Calculated properties

- Cu4Mg2HfTiO8 [#5]: r2SCAN elastic shear modulus 52 GPa, modulus of elasticity 138 GPa
- TaVSi4 [#181]: r2SCAN elastic shear modulus 154 GPa, modulus of elasticity 364 GPa
- Sc4As3Te [#65]: r2SCAN+rVV10 elastic shear modulus 60 GPa, modulus of elasticity 146 GPa
- HgB2Se2 [P-3m1]: r2SCAN+rVV10 elastic shear modulus 26 GPa, modulus of elasticity 66 GPa
- Zr2AlC MAX phase [P63/mmc]: r2SCAN elastic shear modulus 98 GPa, modulus of elasticity 236 GPa
- Na3VOS3 [#160]: r2SCAN+rVV10 elastic shear modulus 10 GPa, modulus of elasticity 27 GPa
- CdAs2Cl2 [R-3m]: r2SCAN+D4 elastic shear modulus 13 GPa, modulus of elasticity 33 GPa
- Ge31Si [#115]: r2SCAN elastic shear modulus 56 GPa, modulus of elasticity 133 GPa